A carbon dopant on a nitrogen site (CN) (next to 2 In, 2 Sc and 2 Y) in In3Sc4YN8 (space group C2/m) (1 out of 16) was studied in HSE06 hybrid DFT, where its total spin magnetic moment of the cell equals 1 μ_B.
A tungsten dopant on a molybdenum site (WMo) (next to 8 Ta) in Mo4Ta5 (space group P-3m1) (1 out of 16) was studied in r²SCAN+SOC, where its DOS within ~0.4 eV of EF equals 0.793 states/eV per atom.
Within r2SCAN meta-GGA, a neutral silver antisite on the aluminum site (AgAl) (next to 2 Ag, 6 Al and 4 Cu) in Al2CuAg2 (space group Imm2) (35 atoms/cell) is found to have a DOS within ~0.4 eV of EF of 0.277 states/eV per atom.
The (110) surface of TiVMoCo (space group F-43m) (10.5 Å film) was studied in HISS, where its WF equals 4.66 eV.